crystal & system & theory & remark & BE(Si 2p) − mean BE(Si 2p inside defect-free Si) [eV] \\
\hline
(001) silicon with a nitrided SiO$_2$ dielectric & Si atom (bonded to 1 O at 1.64 Å, 1 F at 1.66 Å and 2 Si at 2.33 Å; bonded to the added F; 1.3 Å into the Si from the interface) at a regular Si-Si bond with added F (charge +1; 1.2 Å into the Si from the interface) in a stack & HSE06 ΔSCF & atoms' shifts narrowly missed their lab check; one small model of the interface; the frozen core made Si's shifts 12% too large in test molecules & 2.71 \\